- TiGeO4 (I-4m2), (100) surface, 9.3 Å film: rigid-ion Morse (force field) surface formation energy 1.8 J/m^2